Computed values

monoclinic NpNa5O6 (space group #12) was studied in r2SCAN meta-GGA (remark: doubtful), where its mh* (harmonic average over directions) equals 3.240 m_0.